Simulation summary

r2SCAN+rVV10 run on Pa2PBr2 (C2/m) finished: magnetic moment = 0.00 μB per atom
r2SCAN+U run on PuInMgCl6 (P-31c, No. 163) finished: magnetic moment = 0.56 μB per atom
r2SCAN+rVV10 run on C2H14Cl2CuN10O14 (P-1, No. 2) finished: magnetic moment = 0.02 μB per atom
r²SCAN run on FeMnP2 (Pmn21, No. 31) finished: magnetic moment = 0.26 μB per atom
r²SCAN run on Cu2Zr3 (P4/mmm, No. 123) finished: magnetic moment = 0.26 μB per atom
r²SCAN run on Mn4LaSi2 (Cmmm, No. 65) finished: magnetic moment = 0.00 μB per atom
r²SCAN run on NiNbTi4 (P4/mmm, No. 123) finished: magnetic moment = 0.00 μB per atom
r2SCAN+rVV10 run on NbFeSe2 (P21/c, No. 14) finished: magnetic moment = 0.00 μB per atom
r²SCAN run on Mn3NiPd12 (P4/mmm) finished: magnetic moment = 1.06 μB per atom
r²SCAN run on ZrCe2Li3S6 (C2/m, No. 12) finished: magnetic moment = 0.00 μB per atom
r²SCAN run on PtPdNi4 (C2/m, No. 12) finished: magnetic moment = 0.66 μB per atom
r2SCAN+rVV10 run on PaPo2 (Immm, No. 71) finished: magnetic moment = 0.00 μB per atom